{"compound": "orthorhombic BiNbTi₂Zr₄", "space_group": "Amm2, #38", "method": "PET-OMat-S (machine-learned potential)", "shear sound speed (polycrystalline) [km/s]": 1.535, "elastic-constant Debye temperature TD [K]": 186.7}
{"compound": "Nb6FeSn", "space_group": "Pm-3", "system": "Co substituting for Fe, 1 in 4", "method": "PET-OMat-S (machine-learned potential)", "substitutional energy [eV]": -0.05}
{"compound": "monoclinic CN₄NbZr₄", "space_group": "Cm, #8", "system": "neutral vacant zirconium site (Va(Zr)) (site 1 of 4), 30 atoms/cell", "method": "DFT-r2SCAN", "average outward relaxation of the first-neighbor shell around the defect [Å]": 0.123, "maximum atomic displacement in the host lattice [Å]": 0.134}
{"compound": "Mn5Al8", "space_group": "R3m", "system": "Ni substituting for Al (next to 8 Al and 4 Mn), 1 in 16", "method": "DFT-r2SCAN", "remark": "doubtful: the cell isn't fully relaxed", "substitutional energy [eV]": -0.84}
{"compound": "rhombohedral Pd₃Te₄", "space_group": "R3̄m, #166", "method": "PET-OMAD-S (machine-learned potential)", "min. optical phonon freq. at Γ (imag. as negative) [cm-1]": 29.69}
{"compound": "monoclinic Ga₂La₃Ni₄", "space_group": "C2/m, #12", "method": "DFT-HSE06", "DOS within ~0.4 eV of EF [states/eV per atom]": 0.586}
{"compound": "MgSnO2", "space_group": "Pmm2", "system": "sheet, 2 layers", "method": "DFT-HSE06", "remark": "doubtful", "VBM depth below vacuum [eV]": 4.08}
{"compound": "Ni4Al", "space_group": "Imma", "system": "(100) surface, 7.6 Å film", "method": "PET-OMat-S (machine-learned potential)", "γ_surf [J m⁻²]": 2.02}
{"compound": "orthorhombic C₅Mo₂Si₃", "space_group": "Imm2, #44", "method": "DFT (LDA)", "remark": "doubtful: it includes the strain energy of another functional's geometry", "formation energy [eV/atom]": 0.38}
{"compound": "cubic Al₂LaY", "space_group": "Fm3̄m, #225", "system": "neutral boron in an interstitial position (Bᵢ), 32 atoms/cell", "method": "OFR2", "DOS within ~0.4 eV of EF [states/eV per atom]": 0.522}
{"compound": "tetragonal ordered In₀.₄Ga₀.₆As₀.₆Sb₀.₄", "space_group": "I4̄m2, #119", "system": "neutral vacant gallium site (Va(Ga)) (next to 4 Sb), 30-atom cell, chemical potentials of the pure elements", "method": "DFT-PBEsol", "formation energy E_f [eV]": 2.12}
{"compound": "monoclinic ordered Zr₀.₅Ti₀.₅PdSi₂", "space_group": "Pm, #6", "method": "DFT-r2SCAN", "formation energy [eV/atom]": -0.51}
{"compound": "tetragonal CoGe₂Si₂W", "space_group": "P4/mmm, #123", "system": "gallium-on-silicon substitution (Ga(Si)), x_Ga = 12.5%", "method": "vdW-DF-cx", "DOS within ~0.4 eV of EF [states/eV per atom]": 0.331}
{"compound": "orthorhombic AsBInP", "space_group": "Pmm2, #25", "system": "neutral vacant indium site (Va(In)), 32-atom cell, chemical potentials of the pure elements", "method": "TM", "remark": "doubtful: it includes the strain energy of another functional's geometry", "formation energy E_f [eV]": 0.07}
{"compound": "cubic In₂OTi₆", "space_group": "Fm3̄m, #225", "method": "DFT (LDA)", "remark": "doubtful: it includes the strain energy of another functional's geometry", "formation energy [eV/atom]": -0.88}
{"compound": "tetragonal GaNb", "space_group": "I4₁/amd, #141", "system": "(001) facet, 4.9 Å thick film", "method": "DFT-HSE06", "electron work function [eV]": 3.85}
{"compound": "Ta8V", "space_group": "I4/mmm", "method": "DFT-HSE06", "DOS within ~0.4 eV of EF [states/eV per atom]": 1.199}
{"compound": "cubic BaPPd", "space_group": "P2₁3, #198", "system": "sulfur-on-phosphorus substitution (S(P)), substitution level 1/16", "method": "DFT-r2SCAN", "substitutional energy [eV]": -0.65}
{"compound": "trigonal Al₄AsIn₂P₅", "space_group": "P3m1, #156", "system": "neutral arsenic on the phosphorus site (As(P)) (site 4 of 5), 48 atoms/cell", "method": "DFT-HSE06", "calculated maximum bandgap in the neighbourhood of the Fermi energy [eV]": 2.087, "calculated E_LUMO − E_HOMO [eV]": 2.087}
{"compound": "monoclinic IrTiZr", "space_group": "C2/m, #12", "system": "yttrium-on-zirconium substitution (Y(Zr)), substitution level 1/12", "method": "DFT-PBEsol", "remark": "doubtful: it relaxed to a cell whose proportions differ from the given one's by over 8%", "substitutional energy [eV]": 0.46}
{"compound": "hexagonal AsPdZr", "space_group": "P6₃/mmc, #194", "system": "neutral palladium on the zirconium site (Pd(Zr)) (site 2 of 2), 36 atoms/cell", "method": "DFT-r2SCAN", "average outward relaxation of the first-neighbor shell around the defect [Å]": -0.004, "maximum atomic displacement in the host lattice [Å]": 0.104}
{"compound": "trigonal ordered WS₀.₅Se₁.₅", "space_group": "P3m1, #156", "system": "neutral selenium on the sulfur site (Se(S)) (site 2 of 2), 48-atom cell, chemical potentials of the pure elements", "method": "r2SCAN+rVV10", "formation energy E_f [eV]": 0.50}
{"compound": "monoclinic ordered Ge₀.₅Si₂Sn₀.₅C₂", "space_group": "Cm, #8", "system": "gallium-on-germanium substitution (Ga(Ge)), substitution level 1/5", "method": "DFT-r2SCAN", "DOS within ~0.4 eV of EF [states/eV per atom]": 0.086}
{"compound": "GaLiO₆Si₂ clinopyroxene", "space_group": "C2/c, #15", "system": "bismuth-on-silicon substitution (Bi(Si)), substitution level 1/8", "method": "DFT-PBEsol", "total spin magnetic moment of the cell [μ_B]": 1, "largest single-site spin moment (m_max) [μ_B]": 0.213}